Computed values

HSEsol run on BiSnSbTe4, neutral antisite bismuth on the antimony sublattice in a sheet, 28-atom cell finished: calculated maximum gap around the Fermi energy = 1.036 eV, calculated occupied-unoccupied gap = 1.036 eV
DFT (PBE) run on willemite-II trisilicon tetranitride, carbon incorporated on the nitrogen sublattice, 1 in 16 finished: calculated maximum gap around the Fermi energy = 2.369 eV, calculated occupied-unoccupied gap = 0.992 eV; vs lab value: undoped Si3N4 (amorphous): band gap 5.0 eV (approximate value)
DFT (r2SCAN) run on MoWTe4 (P-3m1, #164), bismuth incorporated on the tellurium sublattice (site 3 of 4), 1 in 24 finished: calculated maximum gap around the Fermi energy = 0.731 eV, calculated occupied-unoccupied gap = 0.000 eV
HSEsol run on MgRbBO3 (P63/mmc, #194), neutral magnesium vacancy, 36-atom cell finished: calculated maximum gap around the Fermi energy = 5.422 eV, calculated occupied-unoccupied gap = 0.117 eV, M_tot per cell = 1.981 μ_B, maximum atom-resolved spin moment = 0.132 μ_B
DFT (LDA) run on GeSiN2O (Cm, #8), gallium incorporated on the silicon sublattice, 1 in 6 (remark: doubtful: the moment doesn't fit the electron count, so bands are partly filled on this k-mesh) finished: calculated maximum gap around the Fermi energy = 3.034 eV, calculated occupied-unoccupied gap = 0.000 eV
vdW-DF-C09 run on NiTiTa2O8 (Imm2) finished: calculated maximum gap around the Fermi energy = 0.511 eV, calculated occupied-unoccupied gap = 0.511 eV
DFT (r2SCAN) run on zinc-blende GaSb (F-43m), In substituting for Ga, 1 in 16 finished: calculated maximum gap around the Fermi energy = 0.360 eV, calculated occupied-unoccupied gap = 0.360 eV; vs lab value: undoped GaSb (zinc-blende, F-43m): band gap 0.68 eV (direct)
PBEsol+D3 run on SnMgO2 (Pm, #6) finished: calculated maximum gap around the Fermi energy = 1.525 eV, calculated occupied-unoccupied gap = 1.525 eV
PBE+D3(BJ) run on Sb2SeSTe (P2/m), Hg substituting for Sb (next to 2 S, 1 Se and 3 Te), 12.5% Hg finished: calculated maximum gap around the Fermi energy = 0.543 eV, calculated occupied-unoccupied gap = 0.000 eV
HSEsol run on KNbO3 (Pm) finished: calculated maximum gap around the Fermi energy = 2.845 eV, calculated occupied-unoccupied gap = 2.845 eV
DFT (r2SCAN) run on TaSbO5 (Pm, #6), tungsten incorporated on the antimony sublattice, 1 in 4 finished: calculated maximum gap around the Fermi energy = 1.495 eV, calculated occupied-unoccupied gap = 0.000 eV
HSEsol run on CaPbB4C4 (I422), neutral Ca-on-Pb antisite, 40-atom cell finished: calculated maximum gap around the Fermi energy = 0.865 eV, calculated occupied-unoccupied gap = 0.865 eV
DFT (r2SCAN) run on InGaPAs (C222), under -2.4% of biaxial strain in the (110) plane (on the ordered crystal's own axes) finished: calculated maximum gap around the Fermi energy = 0.716 eV, calculated occupied-unoccupied gap = 0.716 eV
DFT (PBEsol) run on SnHfSi2O8 (I-4m2, #119), aluminum incorporated on the silicon sublattice (site 2 of 2), 1 in 6 (remark: doubtful: the moment doesn't fit the electron count, so bands are partly filled on this k-mesh) finished: calculated maximum gap around the Fermi energy = 2.747 eV, calculated occupied-unoccupied gap = 0.000 eV
HSEsol run on GeC7 (P-43m, #215), neutral carbon vacancy (next to 4 C), 32-atom cell finished: calculated maximum gap around the Fermi energy = 1.465 eV, calculated occupied-unoccupied gap = 1.465 eV
DFT (PBEsol) run on Sr2BaO3 (P-3m1, #164) finished: calculated maximum gap around the Fermi energy = 2.600 eV, calculated occupied-unoccupied gap = 2.600 eV